Zr<sub>6</sub>CBi [R-3]; DFT-PBEsol; K<sub>0</sub>: 109 GPa
Y6Ru4ZnCd [P4/mmm]; DFT-r2SCAN; unit-cell parameter a: 3.432 Å; length of lattice vector c: 43.18 Å; density ρ: 7.283 g/cc; average distance from each atom to its closest neighbor: 2.967 Å; d<sub>min</sub>(Ru–first shell): 2.898 Å; d<sub>max</sub> from Ru to its first coordination shell: 2.991 Å